Computed values

| Crystal | Space group | Method | Result |
|---|---|---|---|
| CuFeCr4Se4S4 | F-43m, No. 216 | r2SCAN | shortest Cu–S distance 2.36 angstrom; shortest Fe–Se distance 2.36 angstrom; shortest Cr–S distance 2.39 angstrom |
| CaSnO3 | C2/c, No. 15 | r2SCAN | shortest Sn–O distance 2.04 angstrom; shortest Ca–O distance 2.32 angstrom |